First-principles data

Calculations on the gas-phase reaction CH3N(CH3)CH2C(CH3)O → CH3N(CH2)CH3 + CH3CO with RPBE//PBE0-D3(BJ) (remark: not checked against measurements) yield a reaction enthalpy at 298 K of 246.6 kJ/mol. Calculations on the reaction Si-O + HF → Si-F + H-O of one molecule with one Si-O bond in amorphous SiO2 with one OH group per six Si atoms (Si36O75H6 model) (for one representative 1.62 Å Si–O bond, attacked Si coordinated by 4 O, leaving O by 2 Si, Si–O–Si angle 142°) with r2SCAN+rVV10 (remark: not checked against measurements; the glass is a bond-switching model) yield an energy of the molecule beside the bond before it reacts (relative to the free gas and the empty glass) of -0.62 eV. Calculations on the C_Si–C_Si pair in alpha-quartz SiO2 (charge +1, spin 1/2, about C1 symmetry, nucleus: O with 2 Si at 1.60 to 1.61 Å, 2.6 Å from the atom with the most spin) with DD-PBE0 on HSE06 geometries yield an isotropic ¹⁷O hyperfine coupling a of -8.19 MHz, an axial ¹⁷O hyperfine coupling b (A∥ = a + 2b) of -2.45 MHz, a quadrupole coupling eQVzz/h of ¹⁷O of -5.48 MHz and a net spin on the atom (in its Voronoi cell) of 0.011 electrons. Calculations on the formation of [TaOF4(OH)]²⁻(aq) and H⁺(aq) from [TaF4(OH)2]⁻(aq) with ωB97M-V/SMD//B3LYP-D4 with 12 explicit outer waters plus a DLPNO-CCSD(T) correction found without them (remark: the same calculation in ωB97M-V/SMD missed its lab check; the method's mean absolute error on like measurements is 1.9 log units) yield a pKa at 25 °C of 2.8. Calculations on the gas-phase reaction InH2(OMe) → InH + MeOH with CCSD(T)//PBE0-D3(BJ) (remark: not checked against measurements) yield a reaction enthalpy at 298 K of 29.1 kJ/mol. Calculations on 2H-WS2 (P63/mmc) with Ta on 2% of the W sites (3.7×10²⁰ cm⁻³) (bulk layered crystal, periodic array of neutral dopants, at the undoped r2SCAN+rVV10 lattice, no spin-orbit coupling) with TASK on r2SCAN+rVV10 geometries (remark: not checked against measurements) yield an energy of the conduction valley at 0.25 of the way from K to H relative to the band edge (undoped host) of 0.022 eV and a change on doping in the energy of the conduction valley at 0.25 of the way from K to H relative to the band edge of 0.011 eV. Calculations on an isolated neutral Sc–Rb atom pair (lowest electronic state found, head-on collision, vs. center-of-mass energy) with scalar-relativistic CCSD(T) (remark: not checked against measurements) yield a distance of closest approach (at 1 eV) of 2.601 Å, a distance of closest approach (at 3 eV) of 2.142 Å, a distance of closest approach (at 10 eV) of 1.755 Å, a distance of closest approach (at 30 eV) of 1.426 Å, a distance of closest approach (at 100 eV) of 1.086 Å and a distance of closest approach (at 300 eV) of 0.816 Å. With r2SCAN on r2SCAN+rVV10 geometries, we obtain for a surface Hf atom (bonded to 6 O, and to S of the adsorbate; 1.8 Å below the adsorbate-free surface's top heavy atom) beside intact adsorbed HexSH on hydroxylated monoclinic HfO2(-111), with 2.3 terminal OH and 2.3 bridging OH per nm² (coverage 0.76 per nm²) a Bader charge of Hf (ground state) of 2.62 e and a Bader charge of Hf (with the core hole, counting its charge) of 2.73 e. Calculations on the gas-phase ion-pair formation e⁻ + SnH2(NHMe2) → SnH2⁻ + HNMe2⁺ + e⁻ with B2GP-PLYP-D3(BJ)//ωB97X-D3(BJ) (remark: not checked against measurements) yield a thermochemical threshold energy at 0 K of 8.15 eV. Calculations on (111)-oriented polar orthorhombic Hf0.5Zr0.5O2 (space group Pca2_1) between short-circuited (0001)-oriented ruthenium electrodes (6 cation planes thick, ordered alloy, hcp Ru strained to fit the film, abrupt single-domain model, polarization counted from cubic fluorite, with 1/2 F added for each outermost cation at its top interface, polarized toward the top interface, at the interface that the polarization points toward) with r2SCAN+rVV10 (remark: not checked against measurements; the film reconstructed here) yield an areal density of contacts from the film's Zr to the electrode's Ru of 17.7 per nm², a shortest length of contacts from the film's Zr to the electrode's Ru of 3.03 Å, a mean length of contacts from the film's Zr to the electrode's Ru of 3.54 Å, an areal density of contacts from the film's Hf to the electrode's Ru of 13.3 per nm², a shortest length of contacts from the film's Hf to the electrode's Ru of 3.12 Å and a mean length of contacts from the film's Hf to the electrode's Ru of 3.48 Å. With PBEsol, we obtain for wurtzite ZnO with Cd on 16.7% of the cation sites (stress-free, one quasi-random Zn40Cd8O48 cell, single domain) (remark: not checked against measurements; the gap is narrow, which makes responses unsure) an elastic constant C11 of 187 GPa, an elastic constant C12 of 119 GPa, an elastic constant C13 of 106 GPa, an elastic constant C33 of 193 GPa and an elastic constant C44 of 32 GPa. Calculations on a single Cu adatom on the Mo(100) surface with PBEsol (remark: the same calculation in r2SCAN+rVV10 missed its lab check on barriers; probably depends on the cell's size) yield a barrier for exchange with a surface atom of 1.125 eV. Calculations on an O atom (bonded to 2 In and 1 Ga at 1.83 to 2.12 Å) in amorphous indium gallium zinc oxide with an atomic ratio of In:Ga:Zn = 2:2:1 (quenched sample no. 3, free of defects) with r2SCAN (remark: such values missed their lab check; a learned potential made the glass) yield a quadrupole coupling C_Q of ¹⁷O of 3.98 MHz and a field-gradient asymmetry η of 0.59. With CCSD(T)//ωB97X-D3(BJ), we obtain for gaseous BH(OH2) (name: aquahydridoboron) (remark: not checked against measurements; a structure keeps a stray imaginary mode; the neutral has a lower form) a vertical ionization energy of 7.19 eV and an adiabatic ionization energy of 6.68 eV. With PBEsol + Boltzmann transport with a constant mean free path, we obtain for tetragonal Zr2Ni2In (P4/mbm) (structure optimized with r2SCAN) (remark: the same calculation in r2SCAN missed its lab check; so anisotropic that a polycrystal's value can lie far from the mean) an apparent carrier density from the size of the mean Hall coefficient at 295 K of 1.96 ×10²² cm⁻³ and a Hall mobility at 295 K per nm of mean free path of 2.06 cm²/(V s). With ωB97M-V/SMD//B3LYP-D4, we obtain for P-O cleavage in PO(OH)2-OSi(OH)3 (cluster model of PSG, etchant: H3PO4, solvent: water) (explicit solvation by 3 extra waters, 1 molar etchant, direct channel, not via an adduct) (remark: this method missed its lab check) a Gibbs energy of the reactant complex relative to the separated reactants (25 °C) of -8.0 kJ/mol, a Gibbs energy of the transition state relative to the separated reactants (P-O forms, P-O breaks and H transfer, 25 °C) of 145.0 kJ/mol and a Gibbs energy of the product complex relative to the separated reactants (25 °C) of 12.7 kJ/mol. Calculations on the band of the Si-H stretch of SiH bonded to Si (one mode per cell) at the reacting site after the step SiH3* → SiH* + H2(g) (at two bonded surface atoms (Si-SiH3 and Si-H)) on Si(110) surface with all other sites capped by H (supercell cross-section 1.3 nm²) with r2SCAN+rVV10 (remark: the product may have lower forms) yield a harmonic wavenumber of 2021 cm-1, an anharmonic wavenumber (Morse estimate) of 1942 cm-1 and a harmonic wavenumber with D in place of H of 1453 cm-1. Calculations on H2S adsorbed at the hydroxylated (111) facet of bixbyite-structured In2O3 bearing 3.4 bridging OH groups per nm² (coverage 0.56 per nm², reacted: split into SH (on In) and H (on O), 1 S-H bond opened) with r2SCAN+rVV10 (remark: not checked against measurements; other products may be lower) yield a reactive adsorption energy from the gas (negative if exothermic) of -1.50 eV. Calculations on tricarbonyl(trimethylenemethane)ruthenium adsorbed on a full inhibitor layer of trimethoxy(propyl)silane (bound by Si(nPr)(OMe)3 → SiC5H13O2* + CH2O* + ½ H2; 2.0 per nm²), less one molecule per cell, on bare W(110) slab (simulation cell cross-section 1.48 nm²) with optB88-vdW//r2SCAN+rVV10 (remark: not checked against measurements; the adsorbed molecule has taken so much charge that it has all but reacted; the reference layer relaxed to a lower form) yield a molecular adsorption energy (negative if bound) of -3.86 eV. With rev-vdW-DF2, we obtain for the reaction SiO* → O* + Si* on Ru/Si-terminated CsCl-type RuSi(110) (remark: this method missed its lab check) an energy of the transition state relative to the gas-phase reactant of -1.15 eV. Calculations on an In atom (bonded to 6 O at 2.13 to 2.21 Å) in amorphous In-Ga-Zn oxide (In:Ga:Zn = 2:1:1) (defect-free, quenched sample 5) with LAK on r2SCAN geometries (remark: such values missed their lab check, which had only other elements; a learned potential made the glass) yield a quadrupole coupling C_Q of ¹¹⁵In of -83 MHz. With r2SCAN+rVV10, we obtain for the reaction BH3(g) → BH2* + H* (dissociative adsorption) at two neighbouring atoms of a step's edge (bare Si and bare Si) on bilayer-stepped 4H-SiC(000-1), otherwise H-saturated (periodic surface cell, 2.62 nm²) a length of the new B-Si bond in the product of 2.06 Å and a length of the new H-Si bond in the product of 1.65 Å. With PBEsol with spin–orbit coupling + Landauer transport, we obtain for the (10-11) twin boundary in WC-type WC (remark: the same calculation in r2SCAN missed its lab check on pure metals' clean boundaries) a specific resistance of 3.89 fΩ m², a mean electron reflection probability of 51.9 % and a Landauer conductance per area of 0.1332 ×10¹⁵ S/m². With r2SCAN+rVV10, we obtain for wurtzite AlN with Ga on 8.33% of the cation sites and La on 8.33% of the cation sites (stress-free, one quasi-random Al40Ga4La4N48 cell) (remark: this method missed its lab check) an optical permittivity perpendicular to c of 4.82 and an optical permittivity along c of 4.92. With LDA, we obtain for a SrTiO3–LaScO3 perovskite superlattice with (111) orientation (3 and 1 cation planes in turn, stress-free, space group P1, pseudocubic axes a ≤ b ≤ c, single domain at 0 K and fixed strain) (remark: the same calculation in r2SCAN+rVV10 missed its lab check; the cell is polar, so this may be a frozen ferroelectric's response; omits the quantum motion that keeps real SrTiO3 non-polar) a permittivity between fields of ±1 MV/cm (normal to the layers) of 79.6, a polarization induced by 1 MV/cm (normal to the layers, in the stiffer sense) of 6.62 μC/cm², an energy density stored at 1 MV/cm (normal to the layers, in the stiffer sense) of 3.26 J/cm³, a polarization induced by 1 MV/cm (normal to the layers, in the softer sense) of 7.31 μC/cm² and an energy density stored at 1 MV/cm (normal to the layers, in the softer sense) of 3.72 J/cm³. With RPBE//rev-vdW-DF2, we obtain for the step Al(N(CH3)2)Cl2* → AlCl2* + N(CH3)2* on the Al/Ni-terminated NiAl(110) surface an activation barrier from the adsorbed reactant of 0.88 eV and an energy of the transition state relative to the gas-phase reactant of -0.04 eV. Calculations on gas-phase ligand exchange between Ir(acac)(CO)2 and BCl3 forming IrCl(CO)2 and BCl2OC(CH3)(CHC(CH3)(O)) (acac: acetylacetonate) with transition-state theory with Eckart tunneling on ωB97M-V//ωB97X-D3(BJ) (remark: not checked against measurements; overstated, as the saddle lies below the reactants) yield a log10 of the rate constant in cm³ molecule⁻¹ s⁻¹ (100 °C, high-pressure limit) of -14.2, a log10 of the rate constant in cm³ molecule⁻¹ s⁻¹ (200 °C, high-pressure limit) of -14.4, a log10 of the rate constant in cm³ molecule⁻¹ s⁻¹ (300 °C, high-pressure limit) of -14.5 and a log10 of the rate constant in cm³ molecule⁻¹ s⁻¹ (400 °C, high-pressure limit) of -14.6. With HISS, we obtain for the F_O defect in a-In-Ga-O (In/Ga = 1/1) (O site, first coordination shell in the undefected structure: 2 Ga (1.84, 1.86 Å) + 1 In (2.08 Å)) (remark: a learned potential made the glass; not checked against measurements; one site in one model; includes a lasting rearrangement of the glass) a transition level below conduction band (+1/-1) of -0.96 eV. Calculations on a free-standing wire, 0.87 nm across and running along [100], of cubic Ag (Fm-3m) (periodic cell of 14 atoms, current parallel to the wire at 300 K, weighted by atomic-sphere projections) with r2SCAN yield a share of the ballistic conductance (on the undercoordinated atoms) of 87.0 %. Calculations on the reaction [C2H3O2]* + Ru(C6H6)(chd) → [C2H3O2]Ru(C6H6)* + chd (Ru(C6H6)(chd) = (benzene)(1,3-cyclohexadiene)ruthenium) at a full inhibitor layer of acetic acid (bound by AcOH + NH2* → C2H3O2* + NH3; 4.3 per nm²), less one molecule per cell, on amorphous Si3N4 with surface densities of 4.3 NH2 and 4.3 NH per nm² (simulation cell cross-section 1.16 nm²) with r2SCAN+rVV10 (remark: not checked against measurements; from a constrained structure, not a true saddle; its edge-sharing tetrahedra may be unusually reactive; one patch of a glass that a learned potential made; the slab has a lower form; the true top may be higher) yield a transition-state energy (relative to the separated reactants) of 2.14 eV and an activation barrier (from the adsorbed state) of 3.00 eV. Calculations on an unsupported (100) nanosheet comprising 6 cationic layers of m-ZrO2 (P21/c) (NH3 adsorbed on both faces, 2 per 28 Å² on each) with r2SCAN+rVV10 (remark: not checked against measurements) yield a mean bond length of NH3 bound to 1 cation (at the surface) of 2.37 Å, a mean Bader charge of NH3 bound to 1 cation (at the surface) of 0.04 e, a mean bond length of O bound to 2 cations (at the surface) of 2.05 Å, a mean Bader charge of O bound to 2 cations (at the surface) of -1.29 e, a mean bond length of O bound to 4 cations (at the surface) of 2.24 Å and a mean Bader charge of O bound to 4 cations (at the surface) of -1.37 e. With B3LYP-D4/C-PCM, we obtain for the second intermediate in the aqueous cleavage of the Si-N bond of Si(OH)3-NH2 (a cluster model of silicon nitride) by F⁻ (1 further explicit water, etchant at 1 mol/L, associative path; at this point: adduct) a Si-N distance (bond to the leaving group) of 1.974 Å, a Si-F distance (new bond) of 1.724 Å and an angle between the new bond and the bond to the leaving group of 176 degrees.